Calculated properties

When tetragonal Pt2Si is calculated with DFT (LDA), the DOS within ~0.4 eV of EF is 0.276 states/eV per atom.